r²SCAN+rVV10 predicts that NaBa3NbS6 in R-3c has an average atomic basin volume of sodium from Bader analysis of 9.5 Å³, an average atomic basin volume of barium from Bader analysis of 26.3 Å³, an average atomic basin volume of niobium from Bader analysis of 11.8 Å³ and an average atomic basin volume of sulfur from Bader analysis of 31.2 Å³. r²SCAN+U+rVV10 predicts that CsCu₄Cl₇ in #31 has an average atomic basin volume of cesium from Bader analysis of 36.3 Å³, an average atomic basin volume of copper from Bader analysis of 13.3 Å³ and an average atomic basin volume of chlorine from Bader analysis of 27.8 Å³. r²SCAN predicts that TlInS₂-III in #194 has an average atomic basin volume of thallium from Bader analysis of 28.8 Å³, an average atomic basin volume of indium from Bader analysis of 15.4 Å³ and an average atomic basin volume of sulfur from Bader analysis of 26.3 Å³. r²SCAN+U gives V2O3 in P1 an average atomic basin volume of vanadium from Bader analysis of 8.0 Å³ and an average atomic basin volume of oxygen from Bader analysis of 10.8 Å³.